a free-standing (112) film of 8 cation layers cut from tetragonal (P42/nmc) ZrO2, indexed on a 3.6 × 3.6 × 5.2 Å cell, with 1 H2O taken up on each face per 37 Å² cell
functional: r²SCAN+rVV10
remark: not checked against measurements
bulk energy difference ΔE, parent phase minus monoclinic (P21/c) phase: 60.9 meV per cation

a free-standing (111) film of 5 cation layers cut from polar orthorhombic (Pca21) HfO2, polar axis c, 1×2 cell, with 3 × (F⁻ added on the positive face and O replaced by F on the negative face) per 90 Å² cell
functional: r²SCAN on r²SCAN+rVV10 geometries
remark: not checked against measurements
bulk energy difference ΔE, parent phase minus monoclinic (P21/c) phase: 61.7 meV per cation
E_vac(P+ face) − E_vac(P− face): 0.72 eV